DFT results

We ran rev-vdW-DF2 on the band of the O-H stretch of weakly hydrogen-bonded OH bonded to Si and Zn (one mode per cell) at the reacting site before the step Zn-O-H* + HfCl4 → Zn-O-HfCl3* + HCl (earlier: ZnMe2 binds at O-H and loses Me as CH4, then H2O replaces the grafted group's Me with OH, releasing CH4) on α-cristobalite SiO<sub>2</sub>(101) surface with 4.9 single silanol groups per nm² (cell area 1.6 nm²) (remark: such values missed their lab check in r2SCAN+rVV10) and found that its harmonic wavenumber is 3527 cm-1.
We ran r2SCAN+rVV10 on the band of the antisymmetric deformation of GeH3 bonded to Ge (2 modes per cell) at the reacting site after the step Ge2H6(g) → Ge2H5* + H* (at the two atoms of one dimer (bare Ge and bare Ge)) on Si(001)-(2×1) surface terminated with hydrogen except at the reaction site (cell area 2.4 nm²) (remark: the product may have lower forms) and found that its harmonic wavenumber (intensity-weighted mean) is 876 cm-1 and its harmonic wavenumber with D in place of H is 623 cm-1.
When the band of the N-H stretch of hydrogen-bonded NH2 bonded to Si (the higher in wavenumber of 2 such; one mode per cell) at the reacting site after the step N-Hf(NH2)(NMe2)2* + NH3 → N-Hf(NH2)2(NMe2)* + HNMe2 (earlier: Hf(NMe2)4 binds at N-H and loses NMe2 as HNMe2, then NH3 replaces the grafted group's NMe2 with NH2, releasing HNMe2) on β-Si<sub>3</sub>N<sub>4</sub>(0001) with NH<sub>2</sub> and NH coverages of 6.0 and 6.0 nm⁻² (cell area 1.5 nm²) is calculated with r2SCAN+rVV10 (remark: such values missed their lab check in r2SCAN+rVV10; the product may have lower forms), the harmonic wavenumber is 3550 cm-1 and the harmonic wavenumber with D in place of H is 2607 cm-1.